compound  space group  case  method  remark  result  experiment
Sn₂Te₃(0001) surface  No. 166  -  DFT (r2SCAN)  -  γ_surf 0.06 J m-2  -
NaBa4Sb3O12  Im-3m  element: O  r2SCAN-L  -  mean ¹⁷O NMR shielding constant 18 ppm; site-to-site variation in ¹⁷O isotropic magnetic shielding 14 ppm  -
pentavanadium trisilicide(101) surface  No. 140  -  DFT (r2SCAN)  -  γ_surf 2.45 J m-2  -
ZnCaSr  No. 62  -  DFT (r2SCAN)  -  magnetic moment 0.00 μ_B/atom  -
Ti₈NiPb₇O₂₄  No. 6  -  B3LYP  -  crystal density 6.68 g/cm3; decomposition energy ΔEd (compound minus competing phases) 35 meV/atom  -
Zn2Ni11O13  Immm  (011) surface  r2SCAN+U  may be polar  γ_surf 1.44 J m-2  -
InTa7O19  P-6c2  -  hybrid DFT (HSE06)  -  average volume per atom 12.2 A^3/atom  -
Sc₂Te₅O₁₃  No. 2  -  HSE06+D3  -  average volume per atom 13.7 A^3/atom  -
Zn₂HgSe₃(010) surface  No. 9  -  DFT (r2SCAN)  -  γ_surf 0.30 J m-2  -
AlGa₇Si₈O₂₈  No. 1  -  DFT (r2SCAN)  -  magnetic moment 0.00 μ_B/atom  -
CsSb2S4  P-1  -  r2SCAN+rVV10  -  crystal density 4.25 g/cm3; decomposition energy ΔEd (compound minus competing phases) -13 meV/atom; cohesive energy 3.32 eV per atom  -
Al₃Nb₅  No. 140  -  r2SCAN+rVV10  -  bulk modulus B0 166 GPa  -
barium trisulfide  No. 18  -  r2SCAN+rVV10  -  ΔHf -1.26 eV per atom  -
β-zinc molybdate  -  -  r2SCAN+U  -  ΔHf -1.90 eV per atom  ZnMoO4 (P-1): formation enthalpy -1139.7 kJ/mol
GaCdSbTe  No. 160  -  hybrid DFT (HSE06)  -  calculated direct gap Eg^dir 0.68 eV; calculated Eg (with SOC) 0.41 eV  -
CuIrHf(021) surface  No. 63  -  DFT (r2SCAN)  -  E_vac − EF 3.57 eV  -